compound & space group & case & method & remark & result & experiment \\
\hline
MgCdCo$_{4}$O$_{6}$ & P3m1 & - & PBE & - & total magnetic moment per atom 1.00 Bohr magnetons per atom & - \\
ordered Hf$_{0.5}$Zr$_{0.5}$O$_{2}$ & P$\bar{4}$m2 & uniaxial strain ε = +2% along [110] & WC & - & calculated bandgap energy 4.04 eV & - \\
Si9C & Cm & - & r²SCAN & - & electronic density of states near the Fermi level (within about 0.2 eV) 0.030 states/eV per atom & - \\
SnTe & - & sheet & HSE06 & - & electron affinity χ 3.24 eV & - \\
Cd$_{5}$HgSe$_{6}$ & Cm & uniaxial [100] strain of +2.4%, laterally clamped & PBEsol & - & energy difference ΔE with respect to the unstrained lattice 3.292 meV atom⁻¹; uniaxial normal stress (compression negative) 1.743 GPa & - \\
AlNbAs$_{2}$Br$_{2}$ & - & free-standing 2D crystal, biaxially strained in plane by -1.6% & PBEsol & doubtful & electron affinity χ 4.87 eV & - \\
Ga$_{6}$As$_{3}$PSb$_{2}$ & P1 & +1.5% (001) biaxial strain & PBEsol & - & energy difference ΔE with respect to the unstrained lattice 4.454 meV atom⁻¹; average in-plane stress (σ$_{xx}$ + σ$_{yy}$)/2 (tensile > 0) 2.013 GPa & - \\
Pb4Sn3Se7 & R-3m & R-3m order with 14% unlike pairs & LDA & - & V/N 26.7 Å3/atom & - \\
GdYNi$_{2}$P$_{8}$ & I4/mmm & - & PBE+U & - & cell length a 10.43 Å; unit-cell parameter c 8.191 Å & - \\
MgCoO2 & P3m1 & - & LDA & not the ground state & V/N 10.9 Å3/atom & - \\
CeMo2CSi2 & P4/mmm & +0.5% biaxial strain in the (110) plane & PBE & doubtful & electronic density of states near the Fermi level (within about 0.2 eV) 0.818 states/eV per atom & - \\
WMoO6 & P21 & -3% biaxial strain in the (001) plane, other dimensions held & PBEsol & doubtful & harmonic average of the effective mass of holes over crystal directions 1.671 m0 & - \\
CdI$_{2}$ & - & free-standing 2D crystal, biaxially strained in plane by -2% & r²SCAN & - & electron band mass 0.46 m0 & - \\
Cd5STe4 & I4/mmm & - & r²SCAN & doubtful: it includes the strain energy of another functional's geometry & ΔH$_{f}$ -0.42 eV/atom & - \\
W$_{6}$PtAl & Pm$\bar{3}$ & +1.5% biaxial (001) strain at constant perpendicular cell length & LDA+SOC & - & electronic density of states near the Fermi level (within about 0.2 eV) 0.548 states/eV per atom & - \\
KClF4 & I4/mcm & - & r2SCAN+D3(BJ) & doubtful: it includes the strain energy of another functional's geometry & ΔH$_{f}$ -1.57 eV/atom & - \\
Ga2TeSe & - & sheet, +1.5% uniaxial strain along a shortest lattice vector & PBE & - & calculated bandgap energy 1.18 eV & - \\
ordered Mo$_{0.75}$W$_{0.25}$Si$_{2}$ & Immm & +1.5% (010) biaxial strain & r²SCAN & - & V/N 13.7 Å3/atom & - \\
ordered W$_{0.4}$Mo$_{0.6}$ & R$\bar{3}$m & P = 5 GPa & rSCAN & - & electronic density of states near the Fermi level (within about 0.2 eV) 0.720 states/eV per atom & - \\
ZrNbSe2Te2 & - & sheet & PBE & - & calculated bandgap energy 0.00 eV & - \\
VPtSe4 & C2/m & under biaxial strain of -2.4% in the (100) plane & PBE+D3(BJ) & - & electronic density of states near the Fermi level (within about 0.2 eV) 0.411 states/eV per atom; DOS spin polarization near E$_{F}$ 57.07 %; largest atomic spin magnetic moment 1.224 μ_B; energy difference ΔE with respect to the unstrained lattice 9.491 meV atom⁻¹; average in-plane stress (σ$_{xx}$ + σ$_{yy}$)/2 (tensile > 0) -3.037 GPa & - \\
Sr$_{2}$HfSnO$_{6}$ & P4/m & - & PW91 & doubtful: it includes the strain energy of another functional's geometry & ΔH$_{f}$ -2.88 eV/atom & - \\
MgHg$_{3}$ZnTe$_{5}$ & Imm2 & +1.5% (100) biaxial strain & PET-OMAD-S (machine-learned potential) & - & V/N 33.5 Å3/atom & - \\
orthorhombic CaCl2 & Pnnm & +1.2% biaxial strain in the (010) plane & r²SCAN & doubtful: the cell may not be fully relaxed & calculated bandgap energy 5.93 eV & unstrained CaCl2 (Pnnm): band gap 10.5 eV (single crystal, XPS and quantum yield) \\